Calculated properties

AgAl12Ga3 in P4/mmm / r2SCAN (remark: elastically unstable) / C11: 115 GPa / C12: 46.5 GPa / C13: 66.0 GPa / C33: 151 GPa / C44: 31.8 GPa / C66: -38.4 GPa
CaSc2In3 in P4/mmm / r2SCAN / C11: 67.9 GPa / C12: 48.2 GPa / C13: 51.8 GPa / C33: 69.4 GPa / C44: 50.5 GPa / C66: 53.5 GPa
Ga2Rh3Sc in P-3m1 / r2SCAN / C11: 299 GPa / C12: 135 GPa / C13: 134 GPa / C33: 301 GPa / C44: 77.3 GPa / C14: -6.8 GPa
lithium metaarsenate (LiAsO3) in C2/c / r2SCAN / C11: 95.0 GPa / C12: 21.8 GPa / C13: 31.1 GPa / C22: 73.5 GPa / C23: 49.5 GPa / C33: 148 GPa
As4Ni3PdTi2Zr in Pm / r2SCAN / C46: 1.4 GPa
potassium hydride (KH) in Fm-3m / r2SCAN / C11: 32.2 GPa / C12: 5.7 GPa / C44: 10.0 GPa
CoNd2O14S2Te2 in P-1 / r²SCAN+U / C44: 33.6 GPa / C55: 30.6 GPa / C66: 21.2 GPa / C14: 10.2 GPa / C15: -16.9 GPa / C16: 15.6 GPa
B2GdIr2 in Fddd / r2SCAN / C11: 228 GPa / C12: 166 GPa / C13: 214 GPa / C22: 347 GPa / C23: 139 GPa / C33: 263 GPa